DFT results

compound	symmetry	method	result
Hf$_2$BN	Cmcm	r2SCAN meta-GGA	mean Bader basin volume V$_{Bader}$ of Hf 12.7 Å^3; mean Bader basin volume V$_{Bader}$ of B 11.6 Å^3; mean Bader basin volume V$_{Bader}$ of N 12.2 Å^3
HfFeCoB$_2$ (hafnium iron cobalt boride)	I$\bar{4}$m2	r2SCAN meta-GGA	abs. cross section per particle volume (small sphere in water, 400–700 nm) 15 μm²/μm³; abs. cross section per particle volume (small sphere in water, 700–1350 nm) 4.7 μm²/μm³